{"formula": "PdPtAgBi", "sg": "F-43m", "xc": "HSE06", "computed band gap [eV]": 0.0}